Calculated properties

| crystal | system | functional | remark | common logarithm of the first-order rate constant (s⁻¹) at 200 °C | common logarithm of the first-order rate constant (s⁻¹) at 300 °C | common logarithm of the first-order rate constant (s⁻¹) at 400 °C |
|---|---|---|---|---|---|---|
| outward F diffusion at Mo(100) | the most weakly bound atom of an adsorbed layer of 10.1 F atoms/nm² (8 per cell), with the others left on the surface, from its most stable site up to 2.15 Å deep to that on the surface | RPBE + harmonic transition-state theory on rescaled rev-vdW-DF2 geometries and vibrations | not checked against measurements; a lower route may have been missed; the saddle leads to a state with another adatom moved; almost no barrier, so only a formal rate | 13.0 | 13.1 | 13.1 |